DFT results

surface reaction HCOOH_ads → HCOO_ads + H_ads on Ru(10-15) with 8.9 × 10¹⁴ cm⁻² of preadsorbed O, 1.35 nm² of surface per periodic cell by harmonic transition-state theory on RPBE//rev-vdW-DF2 (remark: the layer rearranges into a higher form than its reference, and a lower one may exist; the search may have missed a lower arrangement of the layer) => log10 of the rate constant of the forward reaction in s⁻¹ at 200 °C 4.2, log10 of the rate constant of the forward reaction in s⁻¹ at 300 °C 5.8, log10 of the rate constant of the forward reaction in s⁻¹ at 400 °C 6.9, base-10 logarithm of the per-site reverse rate constant in s⁻¹ at 300 °C and unit coverages 6.2
dissociation step *CH₃C → *CH₃ + *C on the (110) facet of CoSi₂ terminated by both Co and Si by harmonic transition-state theory on RPBE//rev-vdW-DF2 => log10 of the rate constant of the forward reaction in s⁻¹ at 200 °C -8.7, log10 of the rate constant of the forward reaction in s⁻¹ at 300 °C -4.9, log10 of the rate constant of the forward reaction in s⁻¹ at 400 °C -2.2, base-10 logarithm of the per-site reverse rate constant in s⁻¹ at 300 °C and unit coverages 2.2